Simulation summary

With vdW-DF-C09, we obtain for AlPtW6 (No. 115) a density of states N(E) averaged over approximately EF ± 0.4 eV of 0.647 states/eV per atom.
Calculations on Ga3O4 (Fd-3m) with LDA yield a density of states N(E) averaged over approximately EF ± 0.4 eV of 0.204 states/eV per atom.
With LDA, we obtain for CoVSi (No. 62) a density of states N(E) averaged over approximately EF ± 0.4 eV of 0.815 states/eV per atom.
With PBE, we obtain for NbZrHf4N6 (No. 156) (biaxial ε∥ = +1.5%, (0001) plane) a density of states N(E) averaged over approximately EF ± 0.4 eV of 0.333 states/eV per atom, a strain energy per atom of 6.650 meV atom⁻¹ and an avg. in-plane stress (+ = tension) of 5.965 GPa.